Calculated properties

Au4Sr5 [No. 14] by DFT (r2SCAN) → net moment 0.00 μB/atom
Al2TeSe4 [No. 87] by HSE06, on the structure from r²SCAN+rVV10, of the electrons alone → refractive index in HSE06 2.811, birefringence in HSE06 0.631
Y3AsS2 [No. 139] by r²SCAN, for the best-conducting or the mean polarisation (remark: above a zero of ε1 at 2.09 eV that is too damped to count) → energy of the lowest plasmon for the best-conducting or the mean polarisation 17.53 eV
In2Mg3B2 [No. 187] by DFT (r2SCAN) → density 4.57 g/cm³, energy above competing phases 48 meV/atom, cohesive energy 3.30 eV/atom, states at Fermi level 0.25 per eV per atom
Na3VO4 (sodium orthovanadate) [No. 161] by DFT (r2SCAN) → net moment 0.00 μB/atom
LaN (lanthanum nitride) [No. 63] by r²SCAN, of the electrons alone, at long wavelengths → refractive index 2.873, birefringence 0.277
Al9Fe2Ba [No. 191] by DFT (r2SCAN) → energy of formation -0.27 eV/atom
Sn2KI5 [No. 140] by r²SCAN+rVV10 → theoretical Kane energy of the transition across the least direct gap 0.00 eV
Ag3K2CsAs2 [No. 166], temperature: 600, bands: hse06, doping: 20 by Boltzmann transport at a constant relaxation time (r²SCAN's bands fitted to HSE06's, with spin-orbit coupling) → Seebeck coefficient with 10²⁰ electrons per cm³ at 600 K from the bands alone -135 μV/K, conductivity mass with 10²⁰ electrons per cm³ at 600 K 0.39 mₑ, complexity factor with 10²⁰ electrons per cm³ at 600 K 1.8, peak power factor with electrons at 600 K for 10 fs 26.6 μW/(cm K²), peak power factor with electrons at 600 K for 10 fs along the best axis 26.6 μW/(cm K²), ratio of the best axis's peak power factor with electrons at 600 K to the worst axis's at that doping 1.0
BaSi2B2O8 [No. 147] by DFT (r2SCAN) → static permittivity 8.0
CdCl (cadmium monochloride) [No. 12] by hybrid DFT (HSE06) → theoretical band gap 2.77 eV
full-Heusler BiPd2Y by DFT (r2SCAN) → width of the hyperbolic range of photon energy 0.00 eV, chroma C* 21, lightness L* 78, redness a* 7, yellowness b* 20, least plasma energy over polarisations 3.39 eV